ZrPd4Al3 (R-3m) by PET-OMat-S (machine-learned potential) -> elastic constant C44 41.64 GPa, Poisson's ratio (Hill average) 0.367, longitudinal speed of sound in a polycrystal 4.946 km/s, transverse speed of sound in a polycrystal 2.267 km/s, elastic Debye temperature 303.1 K
tetragonal PtRhRu2 (P4mm) by PET-MAD-S 1.6 (machine-learned potential) -> elastic constant C44 154.0 GPa, Poisson's ratio (Hill average) 0.270, longitudinal speed of sound in a polycrystal 5.478 km/s, transverse speed of sound in a polycrystal 3.076 km/s, elastic Debye temperature 423.0 K
tetragonal Pd4Sb4TiZr2 (I-42m) by PET-MAD-S 1.6 (machine-learned potential) -> elastic constant C44 43.42 GPa, highest zone-centre vibration of the computed cell 222.0 cm⁻¹, energy of mixing from Zr3Pd4Sb4 and Ti3Pd4Sb4 in the I-42m structure 3.664 meV/atom, Poisson's ratio (Hill average) 0.340, longitudinal speed of sound in a polycrystal 4.455 km/s, transverse speed of sound in a polycrystal 2.193 km/s
H4NI (P4/nmm) by HSE06+D3 -> elastic constant C44 5.98 GPa, Poisson's ratio (Hill average) 0.246